First-principles data

- PdZr2Te4 (C2/m): r2SCAN+rVV10 resistivity times mean free path along worst axis 66.1 ×10⁻¹⁶ Ω m²
- Ti2Pd5 (No. 15): r²SCAN resistivity times mean free path along worst axis 22.2 ×10⁻¹⁶ Ω m²
- VRh6Ge (No. 123): r²SCAN resistivity times mean free path along worst axis 10.5 ×10⁻¹⁶ Ω m²
- CaLa2Au8 (No. 12): r²SCAN resistivity times mean free path along worst axis 36.8 ×10⁻¹⁶ Ω m²
- NiAu7Zn4 (P-1): r²SCAN resistivity times mean free path along worst axis 17.6 ×10⁻¹⁶ Ω m²
- Pt12ZnGa3 (No. 123): r²SCAN resistivity times mean free path along worst axis 12.7 ×10⁻¹⁶ Ω m²
- Mg3RhIr2Ga3 (No. 189): r²SCAN resistivity times mean free path along worst axis 20.7 ×10⁻¹⁶ Ω m²
- Ca2Rh4Ge3Sb (No. 115): r²SCAN resistivity times mean free path along worst axis 40.3 ×10⁻¹⁶ Ω m²
- Y6C2Te3S (No. 12): r²SCAN resistivity times mean free path along worst axis 79.7 ×10⁻¹⁶ Ω m²
- NiTeSe (No. 156): r2SCAN+rVV10 resistivity times mean free path along worst axis 16.1 ×10⁻¹⁶ Ω m²
- ordered Hf0.5Ti1.5Mn (No. 123): r²SCAN resistivity times mean free path along worst axis 22.4 ×10⁻¹⁶ Ω m², spin polarisation of current -5 %
- Cu3Ag (No. 12): r²SCAN resistivity times mean free path along worst axis 8.22 ×10⁻¹⁶ Ω m²
- Hf2ZrIr (No. 63): r²SCAN resistivity times mean free path along worst axis 23.0 ×10⁻¹⁶ Ω m²
- Hf2MnPt (No. 123): r²SCAN resistivity times mean free path along worst axis 10.5 ×10⁻¹⁶ Ω m², spin polarisation of current 27 %
- Sc7Sn3C2 (Cmmm): r²SCAN resistivity times mean free path along worst axis 32.3 ×10⁻¹⁶ Ω m²
- HfPd5Al4 (No. 123): r²SCAN resistivity times mean free path along worst axis 22.7 ×10⁻¹⁶ Ω m²